Al6Ge5 in R-3c, Br on the Ge site (BrGe) (4-fold site), sublattice concentration 1/20 by SCAN -> calculated ε(lowest unoccupied) − ε(highest occupied) 0.000 eV